[transition-state theory on r2SCAN+rVV10] bare TiN(100), reaction SiMe3(OMe) → SiMe3* + OMe* (SiMe3(OMe) = methoxytrimethylsilane), 1.16 nm² cell, gas at 10 Pa (remark: this method missed its lab check on sticking probabilities; a higher saddle may lie on the way; no saddle was found; the path is probably at a poor site; the product can fall back, so it assumes a further step that takes 1 s): log10 of the site-normalised net rate (s⁻¹) at 150 °C, parallel reactions not considered = -5.7, log10 of the site-normalised net rate (s⁻¹) at 250 °C, parallel reactions not considered = -7.4, log10 of the site-normalised net rate (s⁻¹) at 350 °C, parallel reactions not considered = -8.6, log10 of the site-normalised net rate (s⁻¹) at 450 °C, parallel reactions not considered = -9.4
[transition-state theory on ωB97M-V//r2SCAN+rVV10] a-HfO₂ with an OH site density of 6.7 sites/nm², reaction [C2H2N3]* + Hf(NMe2)4 → NMe2* + [C2H2N3]Hf(NMe2)3* (Hf(NMe2)4 = tetrakis(dimethylamido)hafnium) at a full inhibitor layer of 1,2,4-triazole (bound by triazole + OH* → C2H2N3* + H2O; 4.2 per nm²), 1.19 nm² periodic slab, gas held at 10 Pa (remark: not checked against measurements; an unconfirmed saddle; one patch of a glass that a learned potential made; the product can fall back, so it assumes a further step that takes 1 s; with estimated vibrations): log10 of the site-normalised net rate (s⁻¹) at 150 °C, parallel reactions not considered = -9.0, log10 of the site-normalised net rate (s⁻¹) at 250 °C, parallel reactions not considered = -11.2, log10 of the site-normalised net rate (s⁻¹) at 350 °C, parallel reactions not considered = -12.7
[transition-state theory on HSE06-D3(BJ)//r2SCAN+rVV10] amorphous Si3N4 with 4.3 NH2 and 4.3 NH per nm², reaction N-H* + WCl5 → N-WCl4* + HCl at a full inhibitor layer of acetylacetone (enol) (bound by Hacac + NH2* → C5H7O2* + NH3; 3.4 per nm²), less one molecule per cell,, 1.16 nm² cell, gas at 10 Pa (remark: not checked against measurements; from a constrained structure, not a true saddle; its edge-sharing tetrahedra may be unusually reactive; one patch of a glass that a learned potential made; the slab has a lower form; the true top may be higher; with estimated vibrations): log10 of the site-normalised net rate (s⁻¹) at 250 °C, parallel reactions not considered = -5.3, log10 of the site-normalised net rate (s⁻¹) at 400 °C, parallel reactions not considered = -3.7, log10 of the site-normalised net rate (s⁻¹) at 550 °C, parallel reactions not considered = -3.4
[transition-state theory on r2SCAN+rVV10] Cu native-oxide surrogate, Cu₂O(100) with 5.6 bridging OH per square nanometer, reaction O-H* + MoOCl4 → O-MoOCl3* + HCl, 1.43 nm² periodic slab, gas held at 10 Pa (remark: this method missed its lab check on sticking probabilities; a spin crossing wasn't calculated; an electron probably moves on adsorption; with estimated vibrations): log10 of the site-normalised net rate (s⁻¹) at 150 °C, parallel reactions not considered = 4.2, log10 of the site-normalised net rate (s⁻¹) at 250 °C, parallel reactions not considered = 4.2, log10 of the site-normalised net rate (s⁻¹) at 350 °C, parallel reactions not considered = 4.1, log10 of the site-normalised net rate (s⁻¹) at 450 °C, parallel reactions not considered = 4.1
[transition-state theory on optB88-vdW//r2SCAN+rVV10] clean Ru(0001) surface, reaction [C4H9S]* + RuCpEt(CO)2 → Et* + [C4H9S]Ru(C5H5)(CO)2 (RuCpEt(CO)2 = dicarbonyl(cyclopentadienyl)(ethyl)ruthenium) at a full inhibitor layer of butanethiol (bound by BuSH → C4H9S* + ½ H2; 5.7 per nm²), 1.57 nm² periodic slab, gas held at 10 Pa (remark: not checked against measurements; from a constrained structure, not a true saddle; the final products' energy is unknown; with estimated vibrations): log10 of the site-normalised net rate (s⁻¹) at 150 °C, parallel reactions not considered = -68.6, log10 of the site-normalised net rate (s⁻¹) at 250 °C, parallel reactions not considered = -56.0, log10 of the site-normalised net rate (s⁻¹) at 350 °C, parallel reactions not considered = -47.5
[transition-state theory on optB88-vdW//r2SCAN+rVV10] a-Al₂O₃ with an OH site density of 7.2 sites/nm², reaction Mo(CO)6 → Mo(CO)5* + CO at a full inhibitor layer of trichloro(propyl)silane (bound by Si(nPr)Cl3 + H* → SiC3H7Cl2* + HCl; 2.7 per nm²), less one molecule per cell,, 1.11 nm² periodic slab, gas held at 10 Pa (remark: not checked against measurements; an unconfirmed saddle; one patch of a glass that a learned potential made; the separated products may be too high; the slab has a lower form; with estimated vibrations): log10 of the site-normalised net rate (s⁻¹) at 150 °C, parallel reactions not considered = -7.6, log10 of the site-normalised net rate (s⁻¹) at 250 °C, parallel reactions not considered = -6.3, log10 of the site-normalised net rate (s⁻¹) at 350 °C, parallel reactions not considered = -5.4
[transition-state theory on optB88-vdW//r2SCAN+rVV10] clean W(110) surface, reaction ZrCl4 → ZrCl3* + Cl* at a full inhibitor layer of butanethiol (bound by BuSH → C4H9* + S* + ½ H2; 2.7 per nm²), less one molecule per cell,, 1.48 nm² periodic slab, gas held at 10 Pa (remark: not checked against measurements; no saddle was found; the product can fall back, so it assumes a further step that takes 1 s; the products lie above the transition state; with estimated vibrations): log10 of the site-normalised net rate (s⁻¹) at 150 °C, parallel reactions not considered = -1.7, log10 of the site-normalised net rate (s⁻¹) at 250 °C, parallel reactions not considered = -1.4, log10 of the site-normalised net rate (s⁻¹) at 350 °C, parallel reactions not considered = -1.2
[transition-state theory on rev-vdW-DF2//r2SCAN+rVV10] methylated amorphous SiO2 (a model of SiOCH), with 2.8 Si-CH3 and 1.4 OH per nm², reaction OH* + ethanedithiol → C2H5S2* + H2O (ethanedithiol = 1,2-ethanedithiol), 1.45 nm² cell, gas at 10 Pa (remark: this method missed its lab check on sticking probabilities; a lower path may exist; one patch of a glass that a learned potential made; the slab may have a lower form; with estimated vibrations): log10 of the site-normalised net rate (s⁻¹) at 150 °C, parallel reactions not considered = -11.8, log10 of the site-normalised net rate (s⁻¹) at 250 °C, parallel reactions not considered = -9.6, log10 of the site-normalised net rate (s⁻¹) at 350 °C, parallel reactions not considered = -8.1, log10 of the site-normalised net rate (s⁻¹) at 450 °C, parallel reactions not considered = -7.0